Simulation summary

1. Pb2BiTaO6 (space group P4/mmm): PBEsol electronic DOS in a window of about ±0.2 eV centered on the Fermi energy 0.198 states/eV per atom